Computed values

Formula, Functional, Nearest-neighbour distance to Cu at the preferred adsorption site [Å], "Adatom height at the lowest-energy site, relative to the outermost atom of the clean surface [Å]", Bader partial charge at the energetically preferred site [e], Magnitude of the Hirshfeld atomic spin population N↑ − N↓ of the adatom at the minimum-energy site [μ_B]
"adsorbed Pt monomer on compressively strained Cu(100) (3%, biaxial)", r2SCAN+rVV10, 2.44, 1.73, -0.54, 0.00